Calculated properties

* MnFeCo [P3m1]: RPBE DOS within ~0.2 eV of EF 1.351 states/eV per atom, mean carrier speed at the Fermi energy 2.953 10⁵ m/s
* oP10-FeB4, -2.4% biaxial strain in the (100) plane: PBEsol DOS within ~0.2 eV of EF 0.332 states/eV per atom, strain energy per atom 16.97 meV atom⁻¹, average in-plane stress (tensile positive) -16.16 GPa
* Ti3VC2N2 [R-3m]: PW91 DOS within ~0.2 eV of EF 0.418 states/eV per atom
* TiVO4 [Imm2, #44]: SCAN DOS within ~0.2 eV of EF 0.180 states/eV per atom, spin polarisation near the Fermi level 100 %, maximum local spin moment 1.030 μ_B
* V2MnFe [P4/mmm]: PBEsol DOS within ~0.2 eV of EF 0.953 states/eV per atom, mean carrier speed at the Fermi energy 2.534 10⁵ m/s, spin polarisation near the Fermi level 42.04 %, maximum local spin moment 0.681 μ_B
* FeCoNi2 [Cmmm, #65], on the lattice of FeCoPt2: LDA DOS within ~0.2 eV of EF 1.142 states/eV per atom, mean carrier speed at the Fermi energy 2.492 10⁵ m/s, spin polarisation near the Fermi level -69.41 %, maximum local spin moment 2.918 μ_B
* TiWO4 [I-4m2, #119], -2.25% biaxial strain in the (001) plane, other dimensions held: r²SCAN DOS within ~0.2 eV of EF 0.244 states/eV per atom, strain energy per atom 28.79 meV atom⁻¹, average in-plane stress (tensile positive) -20.23 GPa
* Cu5Co3 [Im-3m, #229]: PBEsol DOS within ~0.2 eV of EF 1.036 states/eV per atom, spin polarisation near the Fermi level -69.73 %, maximum local spin moment 1.272 μ_B
* Ti3PdSi4 [Pm]: LAK DOS within ~0.2 eV of EF 0.589 states/eV per atom
* NbMoPt6 [P-6m2, #187]: r²SCAN DOS within ~0.2 eV of EF 0.543 states/eV per atom
* HfTiN [Cmmm, #65]: PBE DOS within ~0.2 eV of EF 0.463 states/eV per atom
* bcc W, -4.5% biaxial strain in the (001) plane: PBE DOS within ~0.2 eV of EF 0.514 states/eV per atom, mean carrier speed at the Fermi energy 8.135 10⁵ m/s, strain energy per atom 123.6 meV atom⁻¹, average in-plane stress (tensile positive) -27.57 GPa
* Ga3NPAs [P3m1, #156], on the lattice of Al3NPAs: LDA DOS within ~0.2 eV of EF 0.088 states/eV per atom
* HfVB2 [Pmn2_1, #31], +2.25% shear strain between [001] and [010]: LDA DOS within ~0.2 eV of EF 0.414 states/eV per atom
* HfZr [P-6m2, #187]: revPBE DOS within ~0.2 eV of EF 0.897 states/eV per atom, mean carrier speed at the Fermi energy 3.146 10⁵ m/s
* Co2PtNiSi4 [Pm, #6], +2.4% uniaxial strain along [010]: r²SCAN DOS within ~0.2 eV of EF 0.167 states/eV per atom, strain energy per atom 3.800 meV atom⁻¹, longitudinal stress in uniaxial tension (+) or compression (−) 4.444 GPa